Computed values

Compound & System & Method & Remark & Result \\
\hline
polar orthorhombic (Pca21) HfO$_2$ with Sr on 3.12% of the cation sites and W on 3.12% of the cation sites & zero pressure, single Hf$_{30}$SrWO$_{64}$ SQS realization, uniform (no nucleation or domain walls) switching via Pbcm with through-plane O displacement past the cations & DFT-LDA & not checked against measurements & polarization switching barrier 154.9 meV per formula unit; energy of the switched state referenced to the as-built state, dopants staying on the same sites 0.5 meV per formula unit; P$_{sp}$ (half the switching charge along c) 67.5 μC cm⁻² \\
reaction Ti(N(CH3)2)2Cl* → Ti(N(CH3)2)Cl* + N(CH3)2* on Si/Ti-terminated C54-TiSi2(131) (axes a < b < c) & - & optB88-vdW//rev-vdW-DF2 & this method puts whole depositions too far uphill & ΔE$_{rxn}$ (species adsorbed separately) 0.10 eV \\